PBE predicts that Ce2ZrO6 [Immm] (+1.5% biaxial strain in the (100) plane, other dimensions held) (remark: doubtful) has an electron effective mass of 5.49 mₑ.
PBE gives PbSi2N4 [Pm] an electron effective mass of 0.37 mₑ.
PBE gives Ba2SrSn3O9 [Cmmm] an electron effective mass of 0.15 mₑ.
WC gives Sr2OCl2 [Cmmm, orthorhombic] an electron effective mass of 0.63 mₑ.